At the PBEsol level, the (1 1 0) face of MgAuIn (F$\bar{4}$3m, No. 216) (6.8-Å-thick slab) shows a surface energy of 0.9 J/m².

At the r2SCAN level, a Re substitutional on Pd in orthorhombic palladium diselenide (Pbca, No. 61) (on 1 of 8 sublattice sites) shows a lattice constant a of 6.204 Å, a lattice constant b of 6.204 Å, a lattice constant c of 6.204 Å, a mean distance from the doped site to its 6 nearest neighbours of 2.489 Å and a change in volume per atom of -1.527 %.

At the OFR2 level, the (1 1 0) face of Ru$_{2}$Al$_{3}$ (I4/mmm, No. 139) (4.3-Å-thick slab) shows a calculated band gap of 0.0 eV.

At the PBEsol level, the (1 0 0) face of LaIrSbO (P4/nmm, No. 129) (12.6-Å-thick slab) shows a work function of 3.6 eV.